With r2SCAN, we obtain for barium strontium magnesium silicide (Ba₄Sr₃MgSi₄) in Pm an incompressibility of 30 GPa.
With MACE-MPA-0 (machine-learned potential), we obtain for intermetallic Zr₂Ru₂IrRh₃ in Fmmm an incompressibility of 219 GPa.
Calculations on Mg8SeTe7 in Pmm2 with PBEsol yield an incompressibility of 37 GPa.
With PET-OMat-S (machine-learned potential), we obtain for intermetallic Mo₂RhNi in Pmmm an incompressibility of 244 GPa.
With PBEsol, we obtain for Zr₃Rh₂PdAlIn₂ in Amm2 an incompressibility of 143 GPa.
With r2SCAN, we obtain for europium cobalt ruthenium silicide (Eu₂CoRu₃Si₄) in C222 an incompressibility of 113 GPa.
With PBEsol, we obtain for cesium rubidium palladium sulfide (CsRbPdS₂) in Imm2 an incompressibility of 35 GPa.
With PET-OMat-S (machine-learned potential), we obtain for La₂Cu₄AsP₂ in C222₁ an incompressibility of 91 GPa.
With PBEsol, we obtain for CoCu3Ni in Cm an incompressibility of 190 GPa.
With SevenNet-l3i5 (machine-learned potential), we obtain for yttrium gallium copper oxide (YGa₃Cu₄O₈) in C2/m an incompressibility of 139 GPa.
With PBEsol, we obtain for intermetallic Sr₃CaPt₂Pd in R3m an incompressibility of 49 GPa.
Calculations on scandium phosphate in Cmcm with PBEsol yield an incompressibility of 97 GPa.
Calculations on Sn₂Si₅C in I-4 with r2SCAN yield an incompressibility of 95 GPa.
Calculations on potassium silver zirconium fluoride (KAgZrF₆) in P312 with PBEsol yield an incompressibility of 22 GPa.
Calculations on intermetallic La₂Cu₃Ga₆ in P-62m with PBEsol yield an incompressibility of 87 GPa.
Calculations on RuInO4 in P2/c with PBEsol (remark: not the ground state; doubtful) yield an incompressibility of 173 GPa.
With SevenNet-l3i5 (machine-learned potential), we obtain for potassium lithium cadmium oxide (KLiCdO₂) in C2/m an incompressibility of 48 GPa.
With PBEsol, we obtain for intermetallic MnCo₅Ga₂ in I4/mmm an incompressibility of 205 GPa.
With PET-MAD-S 1.6 (machine-learned potential), we obtain for Cu₄Al₄S₄Te₃Se in Pm an incompressibility of 62 GPa.
Calculations on Cs₂SnBrI₃ in Immm with PBEsol yield an incompressibility of 14 GPa.
With PBEsol, we obtain for intermetallic W₅MoAl₂ in P-4m2 an incompressibility of 263 GPa.
Calculations on intermetallic Fe₆PtPdNi₄ in P4mm with PBEsol yield an incompressibility of 217 GPa.
With PET-MAD-S 1.6 (machine-learned potential), we obtain for Ba3Ca4 in I4/mmm (remark: doubtful: it relaxed to a cell whose proportions differ from the given one's by over 8%) an incompressibility of 12 GPa.
Calculations on cobalt phosphoselenide in P2₁/c with PET-OMat-S (machine-learned potential) yield an incompressibility of 134 GPa.